Computed values

- interstitial N at the coincidence interface of tetragonal MoSi2(110) with TiN(001), minimum-energy interstitial site, 1 solute atom/1.06 nm², supercell matching 6:12 surface cells, rotation θ = 1.7°, ε(TiN) = 2.7%, -3.8%: r2SCAN meta-GGA (remark: not checked against measurements; an idealized interface, with no sites tried inside the TiN) E_segr vs interstitial solute in bulk MoSi2 (<0 = bound) -3.94 eV
- interstitial B at the coincidence interface of tetragonal MoSi2(110) with two sheets of graphene, most stable interstitial site, one solute atom per 0.71 nm², matched at 4:13 surface cells, rotated by 13.9°, graphene strained by 2.1% and 1.8%: r2SCAN+rVV10 (remark: not checked against measurements; an idealized interface, with no sites tried inside the graphene) E_segr vs interstitial solute in bulk MoSi2 (<0 = bound) -1.46 eV